{"formula": "baddeleyite (zirconium dioxide)", "case": "carbon replacing oxygen paired with strontium replacing zirconium, charge -1, spin 1/2, on the O site with 3 Zr at a mean 2.09 Å, about C1 symmetry, nucleus: Sr with 6 O at 2.29 to 2.50 Å, part of the defect, 2.9 Å from the atom with the most spin", "xc": "DD-PBE0 on HSE06 geometries", "remark": "the isotropic part lacks core polarization", "isotropic ⁸⁷Sr hyperfine coupling a [MHz]": 1.61, "axial ⁸⁷Sr hyperfine coupling b (A∥ = a + 2b) [MHz]": -0.24}
{"formula": "Ga₂O₃ with an amorphous structure", "case": "Ga atom (bonded to 5 O; 3.07 Å from the defect) at an O vacancy (charge +2; the missing O was bonded to 3 Ga; nearest metals Ga at 2.4 Å, Ga at 2.5 Å, Ga at 2.7 Å, Ga at 3.1 Å and Ga at 3.7 Å)", "xc": "HSE06 on r²SCAN geometries", "remark": "such values missed their lab check; a learned potential made the glass; includes a lasting rearrangement of the glass", "quadrupole coupling C_Q of ⁷¹Ga [MHz]": -29.2}
{"formula": "Cu2O", "sg": "Pn-3m", "case": "Mg on Cu's site, net spin 1 μB at charge 0 and 0 μB at charge -1, in a metastable form at charge 0", "xc": "HSE06 + one-dimensional multiphonon theory", "remark": "such values missed their lab check badly, and real capture can be far faster", "direct multiphonon capture cross-section at 300 K (electron capture at charge 0) [cm²]": 2.6e-14, "direct multiphonon capture cross-section at 150 K (electron capture at charge 0) [cm²]": 2.1e-14, "direct multiphonon capture cross-section at 450 K (electron capture at charge 0) [cm²]": 2.9e-14, "direct multiphonon capture coefficient at 300 K (electron capture at charge 0) [cm³/s]": 3.3e-07, "activation energy of the capture cross-section near 300 K (electron capture at charge 0) [eV]": 0.01}
{"formula": "a-GaZnO (Ga:Zn = 2:1)", "case": "Ga atom (neighbours O at 1.80, 1.84, 1.87 and 1.88 Å; nearest metal Ga at 2.93 Å; 2.28 Å from the defect) at interstitial H (charge +1; as a hydroxyl; nearest metals Ga at 2.3 Å, Ga at 2.4 Å, Ga at 2.6 Å, Ga at 3.3 Å and Ga at 3.3 Å)", "xc": "LAK on r²SCAN geometries", "remark": "such values missed their lab check; a learned potential made the glass", "quadrupole coupling C_Q of ⁷¹Ga [MHz]": -17.1, "field-gradient asymmetry η": 0.82}
{"formula": "Li_i in amorphous Ni₆₀Nb₄₀", "case": "relaxed from the largest voids, site-averaged", "xc": "RPBE on r²SCAN geometries", "remark": "not checked against measurements; a learned potential made the glass; some hops don't start from their lowest state", "solution energy at the easiest hop's saddle (against bulk Li) [eV]": 1.82}
{"formula": "clean (-111)-oriented monoclinic HfO₂ surface", "case": "Sn atom (in C6H18N3Sn; bonded to 3 N, and to 2 O of the surface) of the adsorbed product of the step Sn(NMe2)4 → Sn(NMe2)3* + NMe2*, adsorbed at an areal density of 0.76/nm²", "xc": "r²SCAN on r²SCAN+rVV10 geometries", "remark": "the product may have lower forms", "Bader charge of Sn (ground state) [e]": 2.19, "Bader charge of Sn (with the core hole, counting its charge) [e]": 2.38, "adsorbate's gain of Bader electrons with the core hole (which overstates the charge transfer)": 0.30}
{"formula": "(110)-oriented silicon with hydrogen surface termination outside the reaction site", "case": "loss peak (mostly the Ge-H stretch of GeH bonded to Ge and two Si) in the infrared difference spectrum (after less before, reacting groups only, field normal to the surface, 20 cm-1 line width) of the step CH3* + H* → CH4(g) (at two bonded surface atoms (Ge-CH3 and Ge-H)), A_cell = 1.3 nm²", "xc": "r²SCAN+rVV10", "remark": "not checked against measurements; the product may have lower forms", "infrared intensity lost (per cell, as that of one line of the same height) [km/mol]": 17}
{"formula": "Co", "sg": "Fm-3m", "case": "C-H pair (interstitial C and interstitial H), 108-site supercell, 4.98 Å apart, sharing no host neighbours, C beside 6 Co, H beside 6 Co", "xc": "PBEsol on rescaled r²SCAN geometries", "remark": "not checked against measurements", "binding energy (positive if they attract) [eV]": 0.001}
{"formula": "planar-constrained hexagonal h-GaN with 25% of the cations replaced by Nd", "case": "cell and ions relaxed to zero stress, single Ga₃₆Nd₁₂N₄₈ SQS cell", "xc": "r²SCAN+rVV10", "effective coordination number of Ga": 3.4, "mean bond length of Ga [Å]": 1.956, "effective coordination number of Nd": 4.4, "mean bond length of Nd [Å]": 2.336, "effective coordination number of N": 3.0, "mean bond length of N [Å]": 1.985}
{"formula": "orthorhombic dimolybdenum carbide (Mo₂C)", "sg": "Pbcn, no. 60", "case": "vacancy-assisted gallium migration, on the Mo site, paired with a V_Mo, axes a < c < b", "xc": "r²SCAN", "Bader charge of Ga (at the transition state) [e]": 0.70, "magnetic moment of Ga (at the transition state) [μB]": 0, "relaxation volume (at the transition state) [Å³]": -2.5, "shortest Ga-C distance (at the transition state) [Å]": 2.12, "shortest Ga-Mo distance (at the transition state) [Å]": 2.66}
{"formula": "C₂H₅* + O* -> CH₃CH* + OH* on Ir (100)", "xc": "harmonic transition-state theory on rev-vdW-DF2", "remark": "this method missed its lab check on barriers", "log10 of the forward rate constant in s⁻¹ (200 °C, per site at unit coverages)": 7.7, "log10 of the forward rate constant in s⁻¹ (300 °C, per site at unit coverages)": 8.5, "log10 of the forward rate constant in s⁻¹ (400 °C, per site at unit coverages)": 9.0, "log10 of the backward rate constant in s⁻¹ (300 °C, per site at unit coverages)": 4.5}
{"formula": "hexagonal pentatitanium trisilicide (Ti₅Si₃)", "sg": "P6₃/mcm, no. 193", "case": "vacancy-assisted germanium migration, solute Ge substituted for Ti plus an Ti vacancy as the starting pair, whose minimum-energy configuration has Ge on the Si site, rich conditions bounded by the pure elements or by vacancies forming spontaneously, ignoring competing phases", "xc": "PBEsol on r²SCAN geometries", "remark": "the same calculation in r2SCAN missed its lab check; an upper bound; diffusion in real samples may be far faster", "activation energy of diffusion with equilibrium vacancies (Ti-rich) [eV]": 5.12, "activation energy of diffusion with equilibrium vacancies (Si-rich) [eV]": 3.78}
{"formula": "F₂ adsorbate on the clean (110) face of rutile-structured TiO₂", "case": "adsorbed without dissociation, 0.87/nm²", "xc": "r²SCAN+rVV10", "remark": "at best metastable, as a reacted form is lower in r2SCAN+rVV10", "shortest bond from adsorbate F to surface Ti [Å]": 2.31, "largest change in F-F bond length on adsorption [Å]": 0.050}
{"formula": "reaction MoO2(acac)2* + O* → MoO2(acac)* + CH3C(O)2CHC(CH3)O* on Mo(110) precovered with 4.6 O per nm²", "case": "1.75 nm² cell, acac: acetylacetonate", "xc": "rev-vdW-DF2", "remark": "this method missed its lab check on clean surfaces' barriers; the barrier may be too high, as the path starts above the reactants' lowest state; the path may rise further; only an estimate, as no saddle converged", "activation barrier from the separately adsorbed reactants [eV]": 2.93}
{"formula": "a bilayer of GaSe-type GaInS2 (S-In-Ga-S from the bottom) on HfSe2 in AbC CbbC stacking", "case": "sites lettered from the bottom, anions in capitals, strained to a common lattice", "xc": "HSE06-D3(BJ) on r²SCAN+rVV10 geometries", "remark": "not checked against measurements; sensitive to the layer spacing, which this method didn't relax", "energy relative to AbC AccA stacking [meV per unit cell]": 115.84}
{"formula": "Al(iPrNC(CH3)NiPr)(C₂H₅) on Al-terminated NiAl(100)", "case": "iPr-amd: N,N'-diisopropylacetamidinate", "xc": "RPBE//rev-vdW-DF2", "remark": "the same calculation in rev-vdW-DF2 missed its lab check", "formation energy (against Al(s), CH4(g), NH3(g) and H2(g)) [eV]": 8.83}
{"formula": "fluorinated (111) surface of cubic bixbyite In₂O₃, 3.4 F atoms/nm²", "case": "ligand transfer F* + SiCl4 → Cl* + SiFCl3, which hands Cl to a top In atom (originally bonded to 3 O and 3 F), A = 1.78 nm² per surface cell", "xc": "transition-state theory on rev-vdW-DF2//r²SCAN+rVV10", "remark": "r2SCAN+rVV10 missed its lab check on barriers; the reagent may bind far more strongly at the surface's O", "log10 of the rate constant of crossing the barrier in s⁻¹ (from the adsorbed state, 150 °C)": 1.5, "log10 of the rate constant of crossing the barrier in s⁻¹ (from the adsorbed state, 250 °C)": 3.4, "log10 of the rate constant of crossing the barrier in s⁻¹ (from the adsorbed state, 350 °C)": 4.7}
{"formula": "V_O–F complex near the a-HfO₂/a-Al₂O₃ interface", "case": "z = 5.0 Å into amorphous Al₂O₃, with z = 0 at interface 1", "xc": "HSE", "remark": "one site in one model; shallow levels aren't counted", "stable charge across the gap of amorphous HfO2 [e]": 1}
{"formula": "a-InGaO (In:Ga = 2:1)", "case": "Ga atom (bonded to 4 O; 3.98 Å from the defect) at an O vacancy (charge +2; the missing O was bonded to 4 In; nearest metals In at 2.3 Å, In at 2.3 Å, In at 2.5 Å, In at 2.7 Å and Ga at 3.8 Å)", "xc": "r²SCAN", "remark": "such values missed their lab check; a learned potential made the glass", "quadrupole coupling C_Q of ⁷¹Ga [MHz]": -15.5, "field-gradient asymmetry η": 0.62}
{"formula": "hydroxyl-terminated alpha-Al₂O₃(0001) with 5.1 terminal and 5.1 bridging OH groups per square nanometer", "case": "surface O atom (bonded to 2 H and Al; donating an H bond to O; 0.3 Å below the adsorbate-free surface's top heavy atom) beside reacted SiMe3Cl (split into C3H9Si (on O) and Cl (on Al)), adsorbed at an areal density of 0.73/nm²", "xc": "r²SCAN+rVV10", "remark": "other products may be lower", "shortest bond length O-H [Å]": 0.97, "longest bond length O-H [Å]": 1.02, "bond length O-Al [Å]": 1.92, "hydrogen-bond length from H to its acceptor (donated to O) [Å]": 1.57}
{"formula": "a-InGaZnO₄ model prepared by cooling at 3 K/ps", "case": "Ga atom (neighbours O at 1.77, 1.78 and 1.78 Å; nearest metal Ga at 3.05 Å; 2.4 Å from the defect) at an O vacancy (charge +2; the missing O was bonded to 1 In, 1 Ga and 1 Zn; nearest metals In at 2.1 Å, Ga at 2.4 Å, Zn at 2.7 Å, Ga at 3.6 Å and Ga at 3.7 Å)", "xc": "LAK ΔSCF on r²SCAN geometries", "remark": "not checked against measurements; a learned potential made the glass; includes a lasting rearrangement of the glass; without the cell's charged background, about 0.2 eV higher per unit of positive charge", "core-level Ga 2p binding-energy shift (relative to its element's mean in the defect-free film) [eV]": 1.53}
{"formula": "(10-10) surface of AlN with one NH₂ group on each outermost aluminum atom and one hydrogen atom on each outermost nitrogen atom", "case": "reaction N-H* + Ti(OiPr)4 → N-Ti(OiPr)3* + iPrOH (first ligand exchange), lateral cell size 0.93 nm²", "xc": "HSE06-D3(BJ)//r²SCAN+rVV10", "remark": "crowded by its periodic images", "computed gap of the thin slab with its surface states (at the transition state) [eV]": 4.77}
{"formula": "bilayer of a-HfO₂ on top of a-In₃GaZn₂O₈", "case": "O vacancy (charge +2; 5.5 Å into the amorphous HfO2 from the interface; nearest its centre are O at 1.3 Å, Hf at 2.1 Å and Hf at 2.2 Å) in a stack", "xc": "PBEsol on HSE06 geometries", "remark": "atoms' shifts narrowly missed their lab check; one small model of the interface; includes a wider rearrangement of the stack; atoms move off their sites", "initial-state O 1s binding-energy shift caused by the defect (one atom 1.3 Å from the defect's centre) [eV]": 0.89, "initial-state Hf 4f binding-energy shift caused by the defect (one atom 2.1 Å from the defect's centre) [eV]": 0.29, "initial-state Hf 4f binding-energy shift caused by the defect (one atom 2.2 Å from the defect's centre) [eV]": 0.56, "initial-state O 1s binding-energy shift caused by the defect (one atom 2.3 Å from the defect's centre) [eV]": 0.35, "initial-state O 1s binding-energy shift caused by the defect (one atom 2.5 Å from the defect's centre) [eV]": 0.40, "initial-state Hf 4f binding-energy shift caused by the defect (one atom 2.7 Å from the defect's centre) [eV]": 0.17}
{"formula": "amorphous oxide with a metal composition of In:Ga:Zn = 2:1:2", "case": "O atom (neighbours Ga at 1.89 Å (which has 5 O), Zn at 1.90 Å (4 O), Zn at 1.91 Å (5 O); 3.95 Å from the defect) at an O vacancy (charge 0; the missing O was bonded to 1 In and 3 Zn; nearest metals Zn at 1.5 Å, In at 1.9 Å, Zn at 2.3 Å, Zn at 2.5 Å and Zn at 3.7 Å), broadening of 1 eV, energy axis shifted so the ZnO peak matches experiment", "xc": "r²SCAN with half a core hole", "remark": "such values missed their lab check; a learned potential made the glass", "peak energy of the O K-edge absorption (5th of 5 peaks) [eV]": 546.4}
{"formula": "gaseous GeH2(PMe3)", "case": "name: dihydrido(trimethylphosphine)germanium", "xc": "binary-encounter-Bethe (BEB) theory on Hartree-Fock orbitals with an ωB97M-V threshold", "remark": "this method missed its lab check", "peak total electron-impact ionization cross section [Å²]": 17.0}
{"formula": "ZrSSe stacked AbC AcB on a HfSe₂ layer, its Se side down and S side up (Se-Zr-S)", "case": "registry given bottom first, anions in caps, strained to a shared lattice constant a", "xc": "DFT-LDA", "remark": "not checked against measurements; rough, as the gap is nearly or fully closed", "valence band maximum relative to the vacuum above [eV]": -5.435, "conduction band minimum relative to the vacuum above [eV]": -5.386}
{"formula": "bare TiSi₂ (001) substrate (C54 phase)", "case": "surface Si atom (bonded to Si and 4 Ti, and to C of the adsorbate; 0.1 Å above the adsorbate-free surface's top heavy atom) beside intact adsorbed RuCp2, adsorbed at an areal density of 0.64/nm²", "xc": "r²SCAN+rVV10", "remark": "the thin slab distorts; the surface is metastable, as it has a lower form; partly dissociated, with a bond stretched by over 18%; a bond of the surface opens", "bond length Si-Si [Å]": 2.51, "shortest bond length Si-Ti [Å]": 2.63, "longest bond length Si-Ti [Å]": 2.96, "bond length Si-C (to the adsorbate) [Å]": 1.97}
{"formula": "tetragonal tungsten disilicide (WSi₂)", "sg": "I4/mmm, no. 139", "case": "one N atom captured by the Si monovacancy", "xc": "PBEsol on rescaled r²SCAN geometries", "remark": "not checked against measurements", "log10 of the vacancies per host atom needed to trap half of the N (100 °C)": -22.5, "log10 of the vacancies per host atom needed to trap half of the N (400 °C)": -12.6, "log10 of the vacancies per host atom needed to trap half of the N (800 °C)": -8.0}
{"formula": "Hf(CH3)(NH2)Cp2 adsorbed on Hf/N-terminated HfN(100)", "xc": "r²SCAN+rVV10//rev-vdW-DF2", "remark": "the same calculation in rev-vdW-DF2 missed its lab check", "formation energy (against Hf(s), CH4(g), NH3(g) and H2(g)) [eV]": 8.31}
{"formula": "O vacancy with added 2 F near the interface of SiO2 on Si(001) (model 2)", "case": "z = 5.2 Å into amorphous SiO₂, with z = 0 at interface 1", "xc": "r²SCAN", "remark": "one site in one model; not checked against measurements", "passivation reaction energy (negative if exothermic) exchanging atoms with F2 molecules (Fermi level at mid-gap of Si) [eV]": -9.96, "passivation reaction energy (negative if exothermic) from 2 HF, releasing H2 (Fermi level at mid-gap of Si) [eV]": -4.32}
{"formula": "the aqueous oxidation of the Si-Ge bond of SiH3-GeH3 (a cluster model of SiGe) by H2O2 with HCl", "case": "3 further explicit waters, etchant at 1 mol/L, its parts already together, one-step oxidation", "xc": "ωB97M-V/SMD//B3LYP-D4", "remark": "this method missed its lab check", "electronic energy of the reactant complex relative to the separated reactants [kJ/mol]": -17.1, "electronic energy of the transition state relative to the separated reactants (Si-O forms, Ge-O forms, Si-Ge breaks, O-O breaks and 2 H transfers) [kJ/mol]": 86.2, "electronic energy of the product complex relative to the separated reactants [kJ/mol]": -461.7}
{"formula": "N3≡Si• + NH₂ near the polar-face Si₃N₄/GaN interface", "case": "1.0 Å from the N-face GaN (000-1) interface (interface 2) into the amorphous Si₃N₄", "xc": "HISS", "remark": "one site in one model; a metastable level in HSE06; a lower structure may be missing; the carrier is trapped on other atoms nearby; the same calculation in HSE06 missed its lab check", "transition level above valence band of GaN (+1/0) [eV]": 1.23}